Calculated properties

HSE06 gives a (100) thin film of Cu1 Pd2 Sc1 (~10 Å thick ({110} of the parent tetragonal lattice), outermost Cu replaced by Ag) a theoretical E$_{gap}$ of 0.00 eV.

HSE06 gives As1 Au4 Cs1 P1 Rb1 (space group F222) a theoretical E$_{gap}$ of 1.71 eV.

HSE06 predicts that a (11$\bar{2}$0) thin film of As2 Pt1 Y2 (thickness ≈ 8 Å, indices referred to the ordered cell, Ag substituted for the outermost Pt) has a theoretical E$_{gap}$ of 0.00 eV.

r²SCAN+SOC gives Hf2 Si1 (space group P$\bar{6}$2m) a theoretical E$_{gap}$ of 0.00 eV.